First-principles data

SiO$_{2}$(101) (α-cristobalite) with a surface hydroxyl density of 4.9 nm⁻² in the form of single silanols, etch step (*O)2SiF2 + H2O(g) → (*O)SiF2(OH) + *OH (H2O breaking the Si-O back bond; once the site has reacted with 1 HF), 1.63 nm² cell by transition-state theory on r2SCAN+rVV10 (remark: this method missed its lab check on barriers; a higher saddle may lie on the way) → log10 r (r in s⁻¹ per free site) from the gas phase at 1 Torr, 250 °C -4.1, log10 r (r in s⁻¹ per free site) from the gas phase at 1 Torr, 600 °C -1.7, log10 of the rate constant (s⁻¹) from the adsorbed state at 25 °C -8.6, log10 of the rate constant (s⁻¹) from the adsorbed state at 250 °C 0.2, log10 of the rate constant (s⁻¹) from the adsorbed state at 600 °C 5.0
rhombohedral GaInO$_{4}$Zn (R3m, no. 160), Sc incorporated on the In sublattice, with the pure elements as reservoirs by rev-vdW-DF2 with HSE06 band edges (remark: not checked against measurements) → midgap formation energy -4.76 eV, q minimizing the formation energy E$_{f}$(q) at E$_{F}$ = E$_{g}$/2 above the VBM 0.00 e